[r2SCAN] Rh2PdSn2 (P4/mbm): bandgap calculated with spin–orbit coupling (SOC) = 0.00 eV
[HSE06] orthorhombic CaSb2Zn (Pnma, no. 62): bandgap calculated with spin–orbit coupling (SOC) = 0.00 eV
[r2SCAN] tetragonal GeNi4Sb3Sr2 (P-4m2, no. 115): bandgap calculated with spin–orbit coupling (SOC) = 0.00 eV
[r2SCAN] orthorhombic AsBi2Pd3 (Cmc21, no. 36): bandgap calculated with spin–orbit coupling (SOC) = 0.00 eV
[r2SCAN] rhombohedral Ba4O12Re2Y (R-3m, no. 166): bandgap calculated with spin–orbit coupling (SOC) = 0.00 eV
[HSE06] Li4Ni3SnO8 (C2/m): bandgap calculated with spin–orbit coupling (SOC) = 1.73 eV
[r2SCAN] orthorhombic Au6MgZn5 (Cmmm, no. 65): bandgap calculated with spin–orbit coupling (SOC) = 0.00 eV
[HSE06] Hf2ZrNi4P4 (Pm): bandgap calculated with spin–orbit coupling (SOC) = 0.00 eV